Q: What does PBEsol, at the excited state's structure give for BaBeO2 in Cmce?
A: The energy gap from the Ce³⁺ 5d level up to the bottom of the conduction band is 0.98 eV.